Q: What does r²SCAN give for Sr3ZnTcO6 in R-3c?
A: The net spin moment is 0.00 μ_B/atom.

Q: What does r²SCAN give for Y8Si in Cmcm?
A: The net spin moment is 0.00 μ_B/atom.

Q: What does r2SCAN+rVV10 give for Mg3SnP2Se2 in P1?
A: The net spin moment is 0.00 μ_B/atom.

Task: estimate the GGA-PBEsol result for TcCo2Zn in I4/mmm, No. 139.
Answer: net spin moment 0.15 μ_B/atom